Computed values

Crystal, Space group, System, Functional, Result
B₆ScYZr, No. 183, spin-orbit: if heavy, isotropic Eliashberg theory in r2SCAN, r2SCAN superconducting transition temperature from isotropic Eliashberg theory including any spin-orbit correction 0.1 K
Cu₇Ni, No. 225, -, isotropic Eliashberg theory in r2SCAN, r2SCAN superconducting transition temperature from isotropic Eliashberg theory including any spin-orbit correction 0.0 K
C₃HfNNb₃, No. 123, spin-orbit: if heavy, "Eliashberg theory (on r2SCAN's linear response, with PBEsol's spin-orbit correction)", "r2SCAN superconducting transition temperature from isotropic Eliashberg theory including any spin-orbit correction 20.7 K; anisotropic Eliashberg Tc (r2SCAN, with any spin-orbit correction) 22.3 K; electron-phonon coupling constant λ 1.21; electron-phonon-coupling-weighted log-average phonon energy 22.9 meV; r2SCAN electronic specific heat coefficient γ, including any spin-orbit correction 15.65 mJ/(mol K²); clean-limit λL (r2SCAN, SOC-corrected where applicable) 45 nm"
RuSiV₂, No. 28, spin-orbit: if heavy, isotropic Eliashberg theory in r2SCAN, r2SCAN superconducting transition temperature from isotropic Eliashberg theory including any spin-orbit correction 0.8 K